Simulation summary

Q: What does r2SCAN+rVV10 give for monoclinic Ba$_3$P$_{14}$(011) covered by hexagonal MoS$_2$(0001)?
A: The work of separation per unit area is 0.0476 J m-2, the shortest distance across the interface is 3.12 Å and the interface dipole barrier is 1.11 eV.